DFT results

| crystal | symmetry | system | theory | remark | result | expt. |
|---|---|---|---|---|---|---|
| orthorhombic Tl$_{4}$InI$_{5}$ (thallium indium iodide) | Immm | (010) surface, t$_{film}$ = 13.7 Å | PBEsol | - | calculated E$_{g}$^dir 1.916 eV | - |
| orthorhombic As$_{2}$Ga$_{3}$InP$_{2}$ | Amm2 | substitutional Sn on the As site, 1/8 substitution | mBEEF | doubtful | total magnetic moment per cell 0.222 Bohr magnetons; highest spin moment of any atom 0.046 Bohr magnetons | - |
| cubic GaN | - | substitutional Ru on the Ga site, 1/16 substitution | r2SCAN | - | calculated largest spacing between adjacent energy levels near the Fermi level 1.203 eV; calculated energy of the lowest unoccupied state relative to the highest occupied state 0.000 eV | undoped GaN (zincblende, F-43m): band gap = 3.23 eV (298 K) |
| trigonal FrRb$_{2}$Br$_{3}$ (francium rubidium bromide) | P-3m1 | - | HSE06 | - | volume 46 Å³ per atom | - |